r2SCAN gives VCr3Fe10 in Amm2 (remark: doubtful) a computed band-gap energy of 0.0 eV. HSE06 predicts that a (110) film of ZrTe (about 10 Å thick) has a computed band-gap energy of 0.0 eV. HSE06 predicts that the (010) Pd3NiZn2 surface in Cmmm (film thickness 12.7 Å) has a computed band-gap energy of 0.0 eV. HSE06 predicts that a slab cut parallel to the (100) plane of Rb2NbO3F (approximately 10 Å thick) has a computed band-gap energy of 1.9 eV. HSE06+D3(BJ) predicts that a 2D form of La2SeSTe4 in Amm2 (2-layer) has a computed band-gap energy of 0.0 eV. vdW-DF predicts that the (100) surface of IrPt in P4/nmm (6.8 Å film) has a computed band-gap energy of 0.0 eV. HSE03 predicts that the (001) ZrMoSi surface in Pnma (film thickness 12.3 Å) has a computed band-gap energy of 0.0 eV. LDA gives the (101) Sc2GaSn3 surface in I41/amd (film thickness 8.2 Å) a computed band-gap energy of 0.0 eV. As measured, bulk AuAl (phase not stated) has a band gap of 0 eV (metallic, no gap). HSE06 predicts that the (010) surface of AuAl in Pnma (3.5 Å film) has a computed band-gap energy of 0.0 eV. HISS predicts that the (110) TaMnCo2 surface in Fm-3m (film thickness 6.2 Å) has a computed band-gap energy of 0.0 eV. LAK predicts that the (001) surface of SrSeO4 in P21/c (10.4 Å film) has a computed band-gap energy of 4.7 eV. HSE06+D3(BJ) gives TaHf2S4TeSe in Cm a computed band-gap energy of 0.0 eV. PBEsol+DMFT predicts that the (010) surface of ScRhGe in Pnma (6.2 Å film) has a computed band-gap energy of 0.0 eV. HSE06 predicts that Bi4SeTe5 in C2/m (remark: doubtful: so small a gap may close between the k-points) has a computed band-gap energy of 0.0 eV. r2SCAN gives Ca2MgPAs in Cmc21 a computed band-gap energy of 1.7 eV. HSE06 predicts that Co2NiAg in I4/mmm has a computed band-gap energy of 0.0 eV. HSE06 gives the (110) PdNi3B2 surface in Fmm2 (film thickness 7.5 Å) a computed band-gap energy of 0.0 eV. Experiment gives bulk PdS (P42/m) a band gap of 1.6 eV. LDA gives the (101) PdS surface in P42/mmc (film thickness 12.1 Å) (remark: doubtful: the gap is so narrow that the bands may be crossed or inverted) a computed band-gap energy of 0.1 eV. r2SCAN predicts that the (110) surface of Ba4CaAg in P4/mmm (11.6 Å film) has a computed band-gap energy of 0.0 eV. HSE06 gives Zr3RuZn2 in P-3m1 a computed band-gap energy of 0.0 eV. HSE06 gives InAl2AsSb2 in Cm a computed band-gap energy of 0.4 eV. HISS gives the (10-10) surface of Zr3Ti3Ge2Si in P-62m (6.1 Å film) a computed band-gap energy of 0.0 eV. HSEsol gives the (101) Sc5Ru4Pt surface in P4/mmm (film thickness 9.4 Å) a computed band-gap energy of 0.0 eV. HSE06 gives the (100) GdCuOSe surface in P4/nmm (film thickness 3.9 Å) a computed band-gap energy of 1.9 eV.